DFT results

crystal	symmetry	functional	result
Be2Zn2STe3	Pmm2	HSE06	longest distance from Te to its first shell of neighbours 2.610 Å
Ti₄Mo₃	R-3m, #166	SevenNet-0 (machine-learned potential)	volume 16.1 Å³/atom